Calculated properties

formula, space group, case, functional, remark, result
WC-type niobium mononitride, -, "(11-20)-oriented surface, 8.8 Å film", r2SCAN+rVV10, -, electronic density of states near the Fermi level (within about 0.2 eV) 0.516 states/eV per atom
C54-titanium disilicide, -, "(0 0 1)-oriented surface, 10.6 Å film", DFT-LDA, -, electronic density of states near the Fermi level (within about 0.2 eV) 0.566 states/eV per atom
rock-salt TiN, Fm-3m, "(001) surface, 6.3 Å film", DFT-LDA, -, electronic density of states near the Fermi level (within about 0.2 eV) 0.387 states/eV per atom
MgSnAs2, R3m, "(11-20) surface, 6.4 Å film", DFT (PBEsol), doubtful, electronic density of states near the Fermi level (within about 0.2 eV) 0.284 states/eV per atom
tantalum(IV) sulfide, R-3m, -, rev-vdW-DF2, -, electronic density of states near the Fermi level (within about 0.2 eV) 0.507 states/eV per atom
B2 cobalt aluminide, Pm-3m, "(1 1 0)-oriented surface, 18.1 Å film", r2SCAN meta-GGA, -, electronic density of states near the Fermi level (within about 0.2 eV) 0.430 states/eV per atom
Mn2VSbTe5, P3m1, -, PBE+D3(BJ), -, electronic density of states near the Fermi level (within about 0.2 eV) 0.638 states/eV per atom; near-EF spin polarization 56.84 %; largest local spin magnetic moment μ_spin 4.080 μB
WRuO4, Cmmm, "(1 0 0)-oriented surface, 13.5 Å film", r2SCAN meta-GGA, -, electronic density of states near the Fermi level (within about 0.2 eV) 0.547 states/eV per atom
cadmium metal, -, "thin (111)-oriented layer, about 13 Å thick", DFT (PBE), -, electronic density of states near the Fermi level (within about 0.2 eV) 0.356 states/eV per atom
rocksalt thorium mononitride, Fm-3m, "(0 0 1)-oriented surface, 7.7 Å film", DFT (PBEsol), -, electronic density of states near the Fermi level (within about 0.2 eV) 0.370 states/eV per atom
WMoN2, P3m1, "(11-20)-oriented surface, 7.3 Å film", DFT (PBE), -, electronic density of states near the Fermi level (within about 0.2 eV) 0.462 states/eV per atom
NbIrSi, Pnma, "(001) surface, 10.9 Å film", r2SCAN meta-GGA, -, electronic density of states near the Fermi level (within about 0.2 eV) 0.631 states/eV per atom
Heusler FeCo2Ge, Fm-3m, "(110) surface, 4.0 Å film", DFT (PBE), -, electronic density of states near the Fermi level (within about 0.2 eV) 0.887 states/eV per atom; near-EF spin polarization -44.60 %; largest local spin magnetic moment μ_spin 2.969 μB
ZrPtGe2, Pmn21, "(100) surface, 8.1 Å film", r2SCAN meta-GGA, -, electronic density of states near the Fermi level (within about 0.2 eV) 0.459 states/eV per atom
VMoNi4, C2/m, "(1 1 0)-oriented surface, 9.8 Å film", r2SCAN meta-GGA, -, electronic density of states near the Fermi level (within about 0.2 eV) 0.902 states/eV per atom
Ga2NAs, P3m1, -, DFT (PBE), -, electronic density of states near the Fermi level (within about 0.2 eV) 0.130 states/eV per atom